KCo2Se2 [I4/mmm, tetragonal], at 1.5 GPa; PBE; V/N 19.5 A^3/atom
Mg3PAs [Pmm2], +1% biaxial strain in the (001) plane; r²SCAN; V/N 23.1 A^3/atom